Calculated properties

Task: estimate the r²SCAN+rVV10 result for Bi<sub>5</sub>GaZn<sub>2</sub> in Cm, #8.
Answer: net moment 0.0 μB/atom

Task: estimate the r²SCAN+U result for Zn2Fe(PO4)2 in P21/c.
Answer: shear modulus 29 GPa and Young's modulus 78 GPa

Q: What does r²SCAN give for Mo<sub>2</sub>Sc<sub>5</sub> in I4/mmm, #139?
A: The volume is 22 Å³/atom.

Q: What does HSE06 give for BeO<sub>32</sub>Pt<sub>7</sub>S<sub>8</sub> in P-1, #2?
A: The computed band gap is 3.8 eV.